DFT results

Crystal	Symmetry	Theory	Volume [Å³ per atom]
SnP4O12	Pbcn, orthorhombic	r2SCAN meta-GGA	14.1
dimolybdenum carbide (Mo2C)	Pbcn, orthorhombic	r2SCAN meta-GGA	12.4
Y3Ge4	Cmcm, orthorhombic	r2SCAN meta-GGA	22.2
Dy3Cu6Sn5	Immm, orthorhombic	r²SCAN+rVV10	18.9